Computed values

crystal, space group, theory, formation enthalpy [eV/atom]
RuPd₃P₅, #7, r²SCAN+rVV10, -0.49